compound  space group  case  method  result
intermetallic Ta2NbRu  P4/mmm, #123  -2.25% (100) biaxial strain, out-of-plane dimension fixed  DFT (LDA)  density of electronic states g(E) within roughly 0.2 eV on either side of the Fermi level 0.493 states/eV per atom; ⟨vF⟩ 5.894 10⁵ m/s; ΔE vs. the undeformed cell 30.34 meV per atom; direction-averaged in-plane stress σip (positive for tension) -14.17 GPa
intermetallic FePt2Ni  P4/mmm, #123  -2.25% [001] uniaxial strain, lateral dimensions fixed  OFR2  density of electronic states g(E) within roughly 0.2 eV on either side of the Fermi level 0.776 states/eV per atom; ⟨vF⟩ 3.659 10⁵ m/s; DOS spin polarization near EF -54.58 %; maximum site-projected spin moment 3.167 μB; ΔE vs. the undeformed cell 7.041 meV per atom; uniaxial stress σ (positive in tension) -7.406 GPa
intermetallic VMo3  Fm-3m, #225  fixed NbMo3 cell  MS0  density of electronic states g(E) within roughly 0.2 eV on either side of the Fermi level 0.560 states/eV per atom; ⟨vF⟩ 6.462 10⁵ m/s
intermetallic Ru2AgCu5  P4/mmm, #123  -  hybrid DFT (HSE06)  density of electronic states g(E) within roughly 0.2 eV on either side of the Fermi level 0.328 states/eV per atom
Sr2PtAl  R3m  -  hybrid DFT (HSE06)  density of electronic states g(E) within roughly 0.2 eV on either side of the Fermi level 0.665 states/eV per atom; ⟨vF⟩ 5.310 10⁵ m/s
TiSi2S6  P-31m, #162  -  MS1  density of electronic states g(E) within roughly 0.2 eV on either side of the Fermi level 0.080 states/eV per atom
Ti2SSeTe2  R3m, #160  fixed Mo2SSeTe2 cell  DFT (PBEsol)  density of electronic states g(E) within roughly 0.2 eV on either side of the Fermi level 0.829 states/eV per atom
intermetallic Ta2Ti3Ni  R-3m, #166  -  mBEEF  density of electronic states g(E) within roughly 0.2 eV on either side of the Fermi level 1.004 states/eV per atom
IrAgSn4  P4/mmm  -  DFT (r2SCAN)  density of electronic states g(E) within roughly 0.2 eV on either side of the Fermi level 0.361 states/eV per atom; directionally averaged bare plasma frequency 5.406 eV; Drude ħω_p (ab-plane component) 5.087 eV; orientation-averaged ρλ product 14.63 10⁻¹⁶ Ω m²; basal-plane ρλ 17.17 10⁻¹⁶ Ω m²; product of resistivity and electron mean free path along the c direction 11.29 10⁻¹⁶ Ω m²
intermetallic Ti5MoCo4  P4/mmm, #123  (110) in-plane biaxial strain of +0.75%  rMS-RPBEl  density of electronic states g(E) within roughly 0.2 eV on either side of the Fermi level 1.022 states/eV per atom
Hg3BeSe2Te2  R3m, #160  -  optPBE-vdW  density of electronic states g(E) within roughly 0.2 eV on either side of the Fermi level 0.054 states/eV per atom
PtAg5  P-62m  -  v2-sregTM  density of electronic states g(E) within roughly 0.2 eV on either side of the Fermi level 0.293 states/eV per atom